We ran LDA on SnPbF$_2$Br$_2$ (Pm) (remark: doubtful: it includes the strain energy of another functional's geometry) and found that its enthalpy of mixing ΔH$_{mix}$ from the P21/m end members SnFBr and PbFBr is -1.632 meV atom⁻¹.